## tetragonal La1 N4 Y3 [P4/nmm]
r2SCAN results
D_calc: 6.09 g cm⁻³
energy above the convex hull of competing phases: 39 meV per atom
cohesive energy of the solid: 6.24 eV atom⁻¹